Simulation summary

At the r2SCAN+rVV10 level, Ca2RuO3(OH)3 (space group No. 146) shows a ΔEf of -1.89 eV atom⁻¹.

At the r2SCAN meta-GGA level, NiB8 (space group No. 12) shows a ΔEf of 0.04 eV atom⁻¹.

At the r2SCAN meta-GGA level, ScGa3N4 (space group No. 26) shows a ΔEf of -0.93 eV atom⁻¹.

At the r2SCAN meta-GGA level, Y2Mg2RhIr4Zn3 (space group No. 6) shows a ΔEf of -0.60 eV atom⁻¹.

According to r2SCAN meta-GGA, Fe3RuAl8 (space group No. 136) has a ΔEf of -0.37 eV atom⁻¹.

According to r2SCAN meta-GGA, MgZr(BO3)2 (space group No. 15) has a ΔEf of -3.02 eV atom⁻¹.

At the r2SCAN meta-GGA level, Ir2CoSb (space group No. 139) shows a ΔEf of 0.04 eV atom⁻¹.

At the r2SCAN meta-GGA level, Sc2W (space group I4/mmm) shows a ΔEf of 0.36 eV atom⁻¹.

According to HSE06 hybrid DFT, GdRuO3 (space group No. 62) has a ΔEf of -2.29 eV atom⁻¹.

According to r2SCAN meta-GGA, CoPtSi (space group No. 62) has a ΔEf of -0.47 eV atom⁻¹.

At the r2SCAN+U level, Na2CuO2 (space group No. 36) shows a ΔEf of -1.28 eV atom⁻¹.

At the r2SCAN meta-GGA level, Y2MgO4 (space group No. 123) shows a ΔEf of -3.29 eV atom⁻¹.

According to r2SCAN meta-GGA, YThAu2InSn (space group P-4m2) has a ΔEf of -0.84 eV atom⁻¹.

According to r2SCAN+rVV10, IrV2O7 (space group P-1) has a ΔEf of -1.95 eV atom⁻¹.

According to r2SCAN+U, Y4MnN5 (space group C2/m) has a ΔEf of -1.62 eV atom⁻¹.

At the r2SCAN+U level, CaTiP2O6 (space group No. 4) shows a ΔEf of -2.80 eV atom⁻¹.